Relaxed structures from a DFT study of Fe on Si's site in SiC (F-43m)

They can include metastable forms and reference structures, such as a clean host or a free molecule. Learned potentials proposed many of the starting structures, and made any amorphous part.

A periodic cell (C108FeSi107, charge +1, net moment 1 μB), relaxed in HSE06:
216
Lattice="0 13.0701 0 -13.0701 0 0 0 0 13.0701" pbc="T T T"
Si -8.716 0.003 0.003
Si -4.357 0.007 0
Si -10.892 2.178 0
Si -6.537 2.178 0
Si -2.177 2.178 0
Si -4.357 4.349 0
Si -13.068 4.354 0.003
Si -10.892 6.534 0
Si -2.166 6.521 0.025
Si -13.065 8.713 0
Si -8.718 8.713 0
Fe -4.357 8.713 0
Si -10.892 10.893 0
Si -6.547 10.905 0.025
C -11.981 1.088 1.089
C -7.626 1.091 1.089
C -3.268 1.09 1.089
C -9.802 3.268 1.089
C -5.446 3.267 1.089
C -1.087 3.265 1.089
C -11.98 5.445 1.089
C -7.622 5.447 1.088
C -3.263 5.436 1.093
C -9.802 7.624 1.088
C -5.443 7.61 1.086
C -1.084 7.622 1.091
C -11.981 9.802 1.088
C -7.629 9.804 1.091
C -3.27 9.817 1.086
C -9.803 11.981 1.089
C -5.45 11.99 1.093
C -1.092 11.98 1.088
Si -10.893 0.001 2.179
Si -6.541 0.009 2.184
Si -2.179 0.002 2.177
Si -13.068 2.177 2.179
Si -8.715 2.18 2.179
Si -4.357 2.178 2.18
Si -2.172 4.347 2.184
Si -10.891 4.356 2.179
Si -6.534 4.354 2.177
Si -13.063 6.53 2.183
Si -8.714 6.535 2.176
Si -4.331 6.521 2.19
Si -10.892 8.713 2.179
Si -6.54 8.737 2.183
Si -2.173 8.689 2.183
Si -8.721 10.896 2.183
Si -4.382 10.905 2.19
Si 0.001 10.891 2.176
C -9.803 1.089 3.267
C -5.447 1.091 3.269
C -1.09 1.087 3.267
C -11.98 3.267 3.267
C -7.624 3.269 3.267
C -3.267 3.265 3.269
C -9.801 5.447 3.266
C -5.445 5.447 3.264
C -1.088 5.445 3.268
C -11.98 7.624 3.267
C -7.617 7.624 3.26
C -3.265 7.622 3.272
C -9.803 9.802 3.267
C -5.448 9.804 3.272
C -1.096 9.803 3.26
C -11.983 11.979 3.266
C -7.625 11.982 3.268
C -3.268 11.98 3.264
Si -8.715 0.002 4.358
Si -4.36 0.003 4.359
Si 0 -0.001 4.356
Si -10.892 2.178 4.357
Si -6.536 2.18 4.358
Si -2.177 2.177 4.358
Si -13.068 4.355 4.358
Si -8.713 4.357 4.356
Si -4.353 4.354 4.359
Si -10.891 6.534 4.357
Si -6.533 6.535 4.357
Si -2.173 6.53 4.363
Si -8.713 8.716 4.356
Si -4.357 8.713 4.361
Si 0 8.71 4.356
Si -10.893 10.892 4.357
Si -6.54 10.896 4.363
Si -2.18 10.891 4.357
C -11.981 1.088 5.445
C -7.624 1.089 5.446
C -3.267 1.088 5.445
C -9.802 3.268 5.445
C -5.446 3.268 5.445
C -1.089 3.267 5.446
C -11.98 5.446 5.446
C -7.623 5.447 5.443
C -3.267 5.445 5.446
C -9.801 7.624 5.444
C -5.445 7.624 5.445
C -1.089 7.624 5.446
C -11.983 9.802 5.444
C -7.625 9.802 5.446
C -3.268 9.802 5.445
C -9.803 11.98 5.446
C -5.446 11.981 5.446
C -1.09 11.979 5.443
Si -10.892 0 6.535
Si -6.536 0.001 6.536
Si -2.177 0.001 6.534
Si -8.714 2.178 6.535
Si -4.357 2.178 6.535
Si 0.001 2.178 6.535
Si -10.892 4.356 6.535
Si -6.536 4.356 6.534
Si -2.177 4.356 6.536
Si -8.714 6.534 6.533
Si -4.357 6.534 6.535
Si 0.001 6.534 6.536
Si -10.892 8.713 6.535
Si -6.536 8.713 6.535
Si -2.178 8.713 6.535
Si -8.714 10.892 6.536
Si -4.357 10.893 6.535
Si 0.001 10.892 6.533
C -9.802 1.088 7.624
C -5.446 1.088 7.624
C -1.089 1.089 7.623
C -11.981 3.268 7.624
C -7.624 3.267 7.623
C -3.267 3.268 7.624
C -9.803 5.446 7.623
C -5.446 5.445 7.623
C -1.09 5.447 7.626
C -11.983 7.624 7.626
C -7.625 7.624 7.623
C -3.268 7.624 7.624
C -9.801 9.802 7.626
C -5.445 9.802 7.624
C -1.089 9.802 7.623
C -11.98 11.98 7.623
C -7.623 11.979 7.626
C -3.267 11.981 7.623
Si -13.068 0.002 8.711
Si -8.713 -0.001 8.713
Si -4.353 0.003 8.711
Si -10.892 2.178 8.712
Si -6.536 2.177 8.711
Si -2.177 2.18 8.711
Si -8.715 4.355 8.711
Si -4.36 4.354 8.711
Si 0 4.357 8.713
Si -10.893 6.534 8.712
Si -6.54 6.53 8.706
Si -2.18 6.535 8.712
Si -8.713 8.71 8.713
Si -4.357 8.713 8.708
Si 0 8.716 8.713
Si -10.89 10.892 8.712
Si -6.533 10.891 8.712
Si -2.173 10.896 8.706
C -11.98 1.089 9.802
C -7.624 1.087 9.803
C -3.267 1.091 9.8
C -9.803 3.267 9.802
C -5.447 3.265 9.8
C -1.09 3.269 9.803
C -11.983 5.447 9.803
C -7.625 5.445 9.801
C -3.268 5.447 9.805
C -9.803 7.624 9.802
C -5.448 7.622 9.797
C -1.096 7.624 9.809
C -11.98 9.802 9.802
C -7.617 9.803 9.809
C -3.265 9.804 9.797
C -9.801 11.979 9.803
C -5.445 11.98 9.805
C -1.088 11.982 9.801
Si -10.891 0.001 10.89
Si -6.534 0.002 10.892
Si -2.172 0.009 10.885
Si -13.068 2.18 10.89
Si -8.715 2.177 10.89
Si -4.357 2.178 10.89
Si -6.541 4.347 10.885
Si -10.893 4.356 10.89
Si -2.179 4.354 10.892
Si -8.721 6.53 10.886
Si -4.382 6.521 10.88
Si 0.001 6.535 10.893
Si -10.892 8.713 10.891
Si -6.54 8.689 10.886
Si -2.173 8.737 10.886
Si -13.063 10.896 10.886
Si -8.714 10.891 10.893
Si -4.331 10.905 10.88
C -9.802 1.088 11.98
C -5.446 1.09 11.981
C -1.087 1.091 11.98
C -11.981 3.268 11.98
C -7.626 3.265 11.98
C -3.268 3.267 11.981
C -9.803 5.445 11.98
C -5.45 5.436 11.976
C -1.092 5.447 11.981
C -11.981 7.624 11.981
C -7.629 7.622 11.978
C -3.27 7.61 11.983
C -9.802 9.802 11.981
C -5.443 9.817 11.983
C -1.084 9.804 11.978
C -11.98 11.981 11.98
C -7.622 11.98 11.981
C -3.263 11.99 11.976
Si -6.547 6.521 13.044
Si -2.167 10.905 13.044
Si -13.068 0.003 13.066
Si -8.716 4.354 13.066

A periodic cell (C108FeSi107, charge +1, net moment 3 μB), relaxed in HSE06:
216
Lattice="0 13.0701 0 -13.0701 0 0 0 0 13.0701" pbc="T T T"
Si -4.364 0.002 0.002
Si -6.537 2.18 0
Si -2.202 2.202 0.03
Si -4.364 4.364 0.005
Si -0.002 4.364 0.002
Si -2.18 6.536 0
Si -6.536 10.89 -0.001
C -11.979 1.131 1.13
C -7.626 1.088 1.088
C -3.28 1.097 1.096
C -9.809 3.263 1.09
C -5.451 3.27 1.09
C -1.097 3.28 1.096
C -11.982 5.446 1.088
C -7.627 5.445 1.089
C -3.271 5.45 1.09
C -9.801 7.622 1.088
C -5.445 7.626 1.089
C -1.088 7.625 1.088
C -11.976 9.801 1.084
C -7.623 9.801 1.088
C -3.263 9.808 1.09
C -9.801 11.976 1.084
C -5.447 11.982 1.088
C -1.131 11.978 1.13
Si -6.537 0 2.179
Si -2.202 0.031 2.201
Si -8.713 2.176 2.176
Si -4.37 2.187 2.187
Si -0.031 2.202 2.201
Si -10.896 4.359 2.179
Si -6.539 4.359 2.18
Si -2.187 4.369 2.187
Si -8.713 6.534 2.178
Si -4.359 6.538 2.18
Si -0.001 6.536 2.179
Si -10.887 8.708 2.179
Si -6.535 8.713 2.178
Si -2.177 8.712 2.176
Si -13.04 10.881 2.187
Si -8.708 10.886 2.179
Si -4.359 10.896 2.179
Si -10.882 13.04 2.187
C -9.809 1.09 3.262
C -5.451 1.091 3.27
C -1.097 1.096 3.28
C -11.984 3.274 3.273
C -7.628 3.267 3.266
C -3.272 3.271 3.271
C -9.804 5.444 3.266
C -5.448 5.447 3.267
C -1.091 5.45 3.27
C -11.98 7.624 3.266
C -7.624 7.624 3.266
C -3.267 7.628 3.266
C -9.802 9.802 3.266
C -5.444 9.804 3.266
C -1.091 9.808 3.262
C -11.98 11.979 3.273
C -7.625 11.98 3.266
C -3.274 11.984 3.273
Si -4.364 0.005 4.363
Si -0.002 0.002 4.363
Si -10.896 2.179 4.359
Si -6.539 2.18 4.358
Si -2.187 2.187 4.369
Si -8.715 4.357 4.356
Si -4.361 4.361 4.36
Si -0.006 4.364 4.363
Si -10.891 6.534 4.356
Si -6.536 6.536 4.357
Si -2.18 6.538 4.358
Si -13.065 8.712 4.358
Si -8.711 8.711 4.356
Si -4.357 8.715 4.356
Si -10.886 10.886 4.364
Si -6.535 10.891 4.356
Si -2.18 10.896 4.359
Si -8.712 13.065 4.357
C -11.982 1.089 5.446
C -7.627 1.089 5.444
C -3.271 1.091 5.45
C -9.804 3.266 5.444
C -5.448 3.268 5.447
C -1.091 3.27 5.45
C -11.981 5.446 5.446
C -7.625 5.445 5.444
C -3.268 5.447 5.447
C -9.802 7.623 5.443
C -5.445 7.624 5.444
C -1.09 7.626 5.444
C -11.98 9.802 5.446
C -7.623 9.801 5.443
C -3.266 9.804 5.444
C -9.802 11.98 5.446
C -5.447 11.981 5.446
C -1.089 11.982 5.446
Si -10.891 -0.001 6.535
Si -6.535 -0.001 6.534
Si -2.18 0 6.536
Si -8.714 2.179 6.534
Si -4.359 2.18 6.538
Si -0.001 2.18 6.536
Si -10.891 4.357 6.534
Si -6.536 4.357 6.535
Si -2.18 4.359 6.538
Si -8.712 6.534 6.533
Si -4.358 6.536 6.535
Si 0.001 6.535 6.534
Si -10.889 8.71 6.534
Si -6.534 8.712 6.533
Si -2.179 8.713 6.534
Si -8.71 10.889 6.534
Si -4.357 10.891 6.534
Si 0.001 10.89 6.535
C -9.801 1.088 7.622
C -5.445 1.089 7.626
C -1.088 1.088 7.625
C -11.98 3.267 7.624
C -7.624 3.266 7.623
C -3.267 3.267 7.627
C -9.802 5.444 7.622
C -5.445 5.445 7.624
C -1.09 5.445 7.626
C -11.98 7.62 7.62
C -7.623 7.622 7.622
C -3.267 7.624 7.623
C -9.8 9.8 7.62
C -5.444 9.801 7.622
C -1.088 9.801 7.622
C -11.98 11.98 7.623
C -7.621 11.979 7.62
C -3.267 11.98 7.624
Si -8.707 -0.001 8.706
Si -10.887 2.179 8.708
Si -6.535 2.179 8.713
Si -2.177 2.176 8.712
Si -13.065 4.358 8.712
Si -8.711 4.357 8.711
Si -4.357 4.357 8.714
Si -10.889 6.534 8.709
Si -6.534 6.534 8.711
Si -2.179 6.534 8.713
Si -8.711 8.711 8.71
Si -4.357 8.711 8.711
Si 0.001 8.707 8.706
Si -10.887 10.887 8.707
Si -6.534 10.889 8.709
Si -2.18 10.886 8.708
Si -13.069 13.068 8.709
Si -4.358 13.065 8.712
C -11.976 1.085 9.8
C -7.623 1.088 9.8
C -3.263 1.09 9.808
C -9.802 3.267 9.801
C -5.444 3.266 9.803
C -1.091 3.263 9.808
C -11.98 5.447 9.801
C -7.623 5.444 9.801
C -3.266 5.444 9.803
C -9.8 7.621 9.799
C -5.444 7.623 9.801
C -1.088 7.623 9.8
C -11.977 9.79 9.79
C -7.621 9.8 9.799
C -3.267 9.802 9.801
C -9.791 11.976 9.79
C -5.447 11.98 9.801
C -1.085 11.976 9.8
Si -6.536 -0.001 10.89
Si -13.041 2.188 10.881
Si -8.708 2.179 10.886
Si -4.359 2.179 10.895
Si -10.886 4.365 10.885
Si -6.535 4.357 10.89
Si -2.18 4.359 10.895
Si -8.71 6.534 10.889
Si -4.357 6.534 10.89
Si 0.001 6.536 10.89
Si -10.887 8.708 10.886
Si -6.534 8.71 10.889
Si -2.18 8.708 10.886
Si -13.065 10.875 10.874
Si -8.708 10.887 10.887
Si -4.365 10.886 10.885
Si -2.188 13.04 10.881
Si -10.875 13.065 10.874
C -11.933 11.933 11.933
C -9.801 1.085 11.975
C -5.447 1.089 11.981
C -1.131 1.131 11.978
C -11.98 3.274 11.979
C -7.625 3.267 11.98
C -3.274 3.274 11.983
C -9.802 5.447 11.98
C -5.447 5.446 11.98
C -1.089 5.446 11.981
C -11.98 7.624 11.979
C -7.621 7.62 11.979
C -3.267 7.625 11.98
C -9.791 9.79 11.976
C -5.447 9.802 11.98
C -1.085 9.801 11.975
C -7.624 11.98 11.979
C -3.274 11.979 11.979
Si -10.882 2.188 13.04
Si -2.188 10.881 13.04
Si -8.712 4.358 13.065
Si -10.891 6.536 13.069
Si -6.535 6.535 13.069
Si -13.069 8.709 13.068
Si -8.707 8.706 13.069
Si -4.358 8.712 13.065
Si -10.875 10.874 13.065
Fe -13.054 13.054 13.053
Si -8.709 13.068 13.068

A periodic cell (C108FeSi107, net moment 4 μB), relaxed in HSE06:
216
Lattice="0 13.0701 0 -13.0701 0 0 0 0 13.0701" pbc="T T T"
Si -8.713 -0.001 0
Si -4.357 -0.001 -0.001
Si -0.001 0 0.001
Si -10.893 2.179 0
Si -2.18 2.18 0
Si -0.002 4.359 0
Si -10.893 6.535 -0.001
Si -2.179 6.536 0
Si -8.712 8.711 0
Si -4.356 8.713 0
Si 0 8.713 0.001
Si -10.891 10.891 0.001
Si -6.533 10.89 0
Si -2.179 10.891 0.001
C -11.981 1.09 1.089
C -7.623 1.09 1.086
C -3.269 1.09 1.087
C -9.802 3.269 1.086
C -5.447 3.268 1.086
C -1.091 3.27 1.087
C -7.624 5.445 1.086
C -3.269 5.446 1.088
C -11.982 5.45 1.085
C -9.802 7.623 1.087
C -5.446 7.623 1.088
C -1.09 7.625 1.089
C -11.981 9.803 1.09
C -7.622 9.8 1.087
C -3.267 9.802 1.089
C -9.802 11.981 1.089
C -5.442 11.98 1.085
C -1.089 11.981 1.09
Si -10.89 0.002 2.179
Si -6.528 0 2.171
Si -2.18 0.001 2.176
Si -8.713 2.179 2.175
Si -4.356 2.18 2.176
Si 0 2.182 2.176
Si -10.892 4.363 2.171
Si -6.534 4.357 2.175
Si -2.179 4.359 2.177
Si -8.712 6.536 2.176
Si -4.356 6.536 2.177
Si 0 6.537 2.178
Si -10.891 8.712 2.176
Si -6.533 8.713 2.177
Si -2.177 8.715 2.179
Si -13.068 10.894 2.18
Si -8.709 10.892 2.176
Si -4.355 10.891 2.178
C -9.8 1.092 3.264
C -5.443 1.09 3.263
C -1.094 1.093 3.262
C -11.981 3.282 3.253
C -7.623 3.269 3.264
C -3.269 3.27 3.265
C -9.802 5.449 3.264
C -5.446 5.446 3.265
C -1.091 5.449 3.265
C -11.981 7.626 3.267
C -7.622 7.623 3.265
C -3.267 7.625 3.266
C -9.799 9.798 3.262
C -5.443 9.801 3.265
C -1.088 9.804 3.269
C -11.978 11.984 3.27
C -7.609 11.981 3.253
C -3.266 11.981 3.267
Si -10.896 2.189 4.343
Si -6.53 2.18 4.35
Si -8.712 4.362 4.35
Si -8.702 13.067 4.342
Si -4.355 0 4.355
Si 0 0.006 4.356
Si -2.18 2.183 4.356
Si -4.356 4.359 4.354
Si -0.003 4.359 4.354
Si -10.891 6.536 4.355
Si -6.533 6.536 4.354
Si -2.178 6.537 4.356
Si -13.068 8.716 4.358
Si -8.709 8.712 4.356
Si -4.355 8.713 4.356
Si -10.886 10.892 4.357
Si -6.533 10.889 4.354
Si -2.176 10.894 4.358
C -7.617 1.088 5.437
C -3.267 1.09 5.445
C -12.024 1.165 5.402
C -9.803 3.274 5.437
C -5.444 3.268 5.443
C -1.104 3.282 5.445
C -11.982 5.447 5.444
C -7.623 5.447 5.443
C -3.271 5.45 5.444
C -9.802 7.625 5.445
C -5.442 7.621 5.444
C -1.089 7.625 5.445
C -11.978 9.806 5.448
C -7.609 9.788 5.446
C -3.266 9.803 5.445
C -9.726 11.939 5.403
C -5.445 11.98 5.444
C -1.086 11.984 5.448
Si -2.177 0.002 6.536
Si -8.703 2.189 6.502
Si -4.356 2.179 6.534
Si -0.014 2.189 6.53
Si -10.893 4.358 6.533
Si -6.532 4.359 6.529
Si -2.185 4.363 6.534
Si -8.713 6.536 6.534
Si -4.357 6.535 6.534
Si -0.001 6.536 6.535
Si -10.89 8.715 6.536
Si -6.528 8.707 6.534
Si -2.18 8.712 6.535
Si -8.702 10.878 6.531
Si -4.355 10.891 6.535
Si 0 10.892 6.54
Fe -10.899 13.063 6.527
Si -6.533 13.068 6.533
C -5.446 1.088 7.622
C -1.093 1.092 7.626
C -11.989 3.274 7.623
C -7.624 3.267 7.621
C -3.27 3.269 7.624
C -9.804 5.446 7.622
C -5.447 5.445 7.623
C -1.093 5.449 7.624
C -11.981 7.625 7.624
C -7.623 7.622 7.624
C -3.269 7.622 7.624
C -9.8 9.8 7.626
C -5.443 9.799 7.624
C -1.094 9.798 7.627
C -7.617 11.973 7.623
C -3.267 11.981 7.624
C -9.751 1.139 7.675
C -12.024 11.938 7.7
Si -4.356 -0.001 8.713
Si -10.924 2.188 8.723
Si -6.535 2.175 8.71
Si -2.181 2.179 8.713
Si -8.717 4.357 8.709
Si -4.358 4.356 8.713
Si -0.006 4.362 8.714
Si -10.893 6.536 8.713
Si -6.536 6.533 8.713
Si -2.18 6.536 8.714
Si -8.713 8.711 8.713
Si -4.356 8.711 8.714
Si 0 8.712 8.717
Si -10.896 10.879 8.724
Si -6.53 10.885 8.714
Si -2.18 10.892 8.717
Si -8.702 13.038 8.724
Si -0.014 13.066 8.724
C -11.989 1.088 9.809
C -7.624 1.087 9.802
C -3.27 1.09 9.804
C -9.805 3.267 9.802
C -5.449 3.266 9.8
C -1.092 3.269 9.803
C -11.983 5.447 9.803
C -7.626 5.442 9.8
C -3.27 5.445 9.802
C -9.802 7.622 9.803
C -5.447 7.622 9.802
C -1.091 7.623 9.804
C -11.981 9.788 9.817
C -7.623 9.8 9.803
C -3.269 9.8 9.804
C -9.803 11.973 9.809
C -5.444 11.979 9.803
C -1.104 11.981 9.817
Si -2.185 0 10.898
Si -8.717 2.175 10.891
Si -4.358 2.178 10.89
Si -0.006 2.18 10.896
Si -10.898 4.359 10.894
Si -6.537 4.355 10.89
Si -2.181 4.357 10.892
Si -8.714 6.533 10.89
Si -4.358 6.534 10.891
Si -0.002 6.536 10.893
Si -10.892 8.707 10.898
Si -6.534 8.711 10.892
Si -2.179 8.713 10.893
Si -8.712 10.886 10.897
Si -4.356 10.89 10.893
Si -0.003 10.889 10.893
Si -10.893 13.068 10.893
Si -6.532 13.064 10.894
C -9.804 1.088 11.98
C -5.447 1.089 11.979
C -1.093 1.09 11.984
C -11.983 3.268 11.982
C -7.626 3.266 11.977
C -3.27 3.268 11.98
C -9.803 5.445 11.979
C -5.447 5.444 11.979
C -1.091 5.446 11.981
C -11.982 7.621 11.984
C -7.624 7.622 11.98
C -3.269 7.623 11.981
C -9.802 9.799 11.984
C -5.446 9.8 11.981
C -1.091 9.801 11.983
C -11.982 11.98 11.981
C -7.623 11.979 11.982
C -3.271 11.98 11.985
Si -6.536 2.178 13.068
Si -8.714 4.356 13.068
Si -4.358 4.357 13.069
Si -6.535 6.534 13.069
